Task: estimate the HSE06 hybrid DFT result for C on O's site with added H near the interface of amorphous Al2O3 on bixbyite In2O3(001) (2.5 Å into the bixbyite In2O3 from interface 1) (remark: one site in one model; a metastable level; the passivant doesn't stay bonded at the defect; includes a wider rearrangement of the stack; its depth differs with its charge; this method missed its lab check).
Answer: transition level above valence band of bixbyite In2O3 (+4/+3) 1.18 eV